First-principles data

Within DFT (r2SCAN), Mg6ZnIn2 [P4_2/mnm] is found to have a states at the Fermi level of 0.35 per eV per atom.

Within DFT (r2SCAN), B2 MgAg [Pm-3m] is found to have a states at the Fermi level of 0.27 per eV per atom.

Within DFT (r2SCAN), Hf2ZrS [Cmcm] is found to have a states at the Fermi level of 0.46 per eV per atom.

ScCu2Ga2 [Immm] was studied in DFT (r2SCAN), where its states at the Fermi level equals 0.33 per eV per atom.

Within r²SCAN+rVV10, CaZn3Sb3 [P63/m] is found to have a states at the Fermi level of 0.41 per eV per atom.

TiCo4Zn3 [I4/mmm] was studied in DFT (r2SCAN), where its states at the Fermi level equals 0.49 per eV per atom.

Within DFT (r2SCAN), Sr2ZnPtO6 [P2_1/c] is found to have a states at the Fermi level of 0.38 per eV per atom.

La3Ir2Ge4 [C2/m] was studied in DFT (r2SCAN), where its states at the Fermi level equals 0.40 per eV per atom.

Within DFT (r2SCAN), LaCe2Ge [P2_1/m] is found to have a states at the Fermi level of 1.21 per eV per atom.

Within DFT (r2SCAN), BaBi2O5 [Cmcm] is found to have a states at the Fermi level of 0.055 per eV per atom.

Within DFT (r2SCAN), MoCrNiRh [Pmmm] is found to have a states at the Fermi level of 0.68 per eV per atom.

AlTi4S8 [R-3m] was studied in DFT (r2SCAN), where its states at the Fermi level equals 0.31 per eV per atom.

Within DFT (r2SCAN), Y2CoIrAl [Imm2] is found to have a states at the Fermi level of 0.58 per eV per atom.

Within r²SCAN+rVV10, La6Bi3AsTe2 [C2/m] is found to have a states at the Fermi level of 0.38 per eV per atom.

Sc2CoGa2 [C2/m] was studied in DFT (r2SCAN), where its states at the Fermi level equals 0.52 per eV per atom.

Within DFT (r2SCAN), Sr2Mg3Ag2 [C2/m] is found to have a states at the Fermi level of 0.47 per eV per atom.